First-principles data

| crystal | space group | functional | cell volume per atom [Å³ per atom] |
|---|---|---|---|
| Co$_5$NiCu | R3m, #160 | r2SCAN meta-GGA | 11 |